DFT results

MoSe3TeZr (P3m1), S-for-Se substitution (S(Se)) (site 3 of 3), 1 in 12 by PET-OMat-S (machine-learned potential) (remark: doubtful: it includes the strain energy of another functional's geometry) -> substitution energy -0.46 eV
Ba2CuGe2O7 (P-421m) by vdW-DF2 -> largest atomic spin magnetic moment 0.612 μ_B
Al7P5As2 (R3m), Ge substituting for As (site 1 of 2), 1 in 8 by TASK (remark: doubtful: the moment doesn't fit the electron count, so bands are partly filled on this k-mesh) -> total spin magnetic moment of the cell 0.808 μ_B, largest atomic spin magnetic moment 0.217 μ_B
PdZn2Zr3 (P4/mmm), (1 0 1) facet, 12.5 Å film by HISS -> calculated band gap 0.00 eV
Cd2O6WZn (P21/c), (0 1 0) facet, 11.0 Å film by DFT (PBEsol) -> E_vac − E_CBM 4.64 eV
orthorhombic perovskite potassium niobate, Ca-for-K substitution (Ca(K)), 1 in 6 by MACE-MPA-0 (machine-learned potential) -> substitution energy -2.20 eV
Sr2Ti3O8 (C2/m), In substituting for Ti (site 2 of 2), 1 in 6 by DFT (r2SCAN) -> a-axis lattice constant 11.89 Å, cell length b 6.235 Å, unit-cell parameter c 5.176 Å, average distance from the impurity site to the 6 nearest atoms 2.178 Å, ΔV_atom/V_atom 3.614 %
GeIn4La3 (I4/mcm), neutral In on the La site (In(La)) (10-fold site), 32-atom cell by DFT (r2SCAN) -> avg. 1NN radial relaxation around the defect (+ outward, − inward) -0.127 Å, largest host-atom relaxation distance 1.014 Å
C7Hf2Ta5 (R-3m) by AM05 -> electronic density of states near the Fermi level (within about 0.4 eV) 0.287 states/eV per atom
Mg4CdZn3O8 (P3m1) by MS-B86bl -> calculated largest eigenvalue gap in the neighborhood of the Fermi level 1.031 eV, calculated E_LUMO − E_HOMO 1.031 eV
CdS (Pmmn), Se substituting for S (site 1 of 2), 1 in 12 by hybrid DFT (HSE06) (remark: doubtful: it includes the strain energy of another functional's geometry) -> substitution energy 0.01 eV
AgCu8NiPt2 (P2/m), neutral Cu on the Pt site (Cu(Pt)), 24-atom cell by DFT (PBEsol) -> electronic density of states near the Fermi level (within about 0.4 eV) 0.505 states/eV per atom
Ti10Al3Sb3 (P-62m), neutral Sb-on-Al antisite, 32-atom cell, from the pure elements by r2SCAN+SOC -> E_form -0.57 eV
chalcopyrite copper gallium diselenide (I-42d), Ti-for-Ga substitution (Ti(Ga)), 1 in 8 by hybrid DFT (HSE06) (remark: doubtful: it includes the strain energy of another functional's geometry) -> substitution energy -0.83 eV
AgCaH6Rh (F-43m), Ni-for-Rh substitution (Ni(Rh)), 1 in 4 by PET-OMat-S (machine-learned potential) -> substitution energy 1.49 eV
Se6Te2V9 (P1) by DFT-LDA -> electronic density of states near the Fermi level (within about 0.4 eV) 0.691 states/eV per atom
MnRhRuSi (F-43m) by DFT (PBEsol) -> calculated band gap 0.00 eV
Al7Cu (Fm-3m), Ag-for-Cu substitution (Ag(Cu)), 25% Ag by DFT (r2SCAN) (remark: doubtful: the k-mesh, or the interpolation on it, may be too coarse) -> electronic density of states near the Fermi level (within about 0.4 eV) 0.328 states/eV per atom
LaN6Y5 (C2/m), Ba-for-La substitution (Ba(La)), 1 in 4 by optB88-vdW -> calculated largest eigenvalue gap in the neighborhood of the Fermi level 0.272 eV, calculated E_LUMO − E_HOMO 0.000 eV
GaMgPt5 (P4/mmm), Al-for-Ga substitution (Al(Ga)), 1 in 4 by DFT (PBEsol) -> electronic density of states near the Fermi level (within about 0.4 eV) 0.759 states/eV per atom
Mg2SnSiP4 (I-4), (100) surface, 14.5 Å film by hybrid DFT (HSE06) -> calculated direct band gap 1.686 eV
B6Co21Sn2 (Fm-3m) by BEEF-vdW -> electronic density of states near the Fermi level (within about 0.4 eV) 1.124 states/eV per atom, spin polarization near the Fermi level -45.90 %, largest atomic spin magnetic moment 1.741 μ_B
In2Te (Cmcm), (100) surface, 4.3 Å film by hybrid DFT (HSE06) -> calculated band gap 0.00 eV
Sc5Ru4In (P4/mmm) by r2SCAN+D3(BJ)-ATM -> heat of formation -0.64 eV per atom
PtW (Amm2), Pd-for-Pt substitution (Pd(Pt)) (next to 4 Pt and 8 W), 1 in 18 by DFT (r2SCAN) -> substitution energy 0.56 eV
Nb2W2Mo3 (C2/m) by SG4 -> electronic density of states near the Fermi level (within about 0.2 eV) 0.494 states/eV per atom
Cr4GeSe8 (F-43m), neutral Se on the Cr site (Se(Cr)), 26-atom cell, from the pure elements by PET-OMat-S (machine-learned potential) -> E_form 2.06 eV
CdF6Rh (R-3), neutral Rh self-interstitial (Rh(i)), 32-atom cell by DFT (r2SCAN) -> calculated largest eigenvalue gap in the neighborhood of the Fermi level 1.610 eV, calculated E_LUMO − E_HOMO 0.130 eV
MgCuSb (P63mc), (10-10) surface, 3.7 Å film by hybrid DFT (HSE06) -> WF 4.52 eV
beta-cobalt pyroarsenate, (1 1 0) facet, 9.9 Å film by hybrid DFT (HSE06) -> largest atomic spin magnetic moment 2.731 μ_B
BaGa3Pt (C2/c), Cd-for-Ga substitution (Cd(Ga)) (5-fold site), 1 in 18 by MACE-MPA-0 (machine-learned potential) -> substitution energy 0.53 eV
GaIrLaY, (010)-cut slab, about 10 Å thick (on the ordered crystal's own axes) by hybrid DFT (HSE06) -> calculated band gap 0.00 eV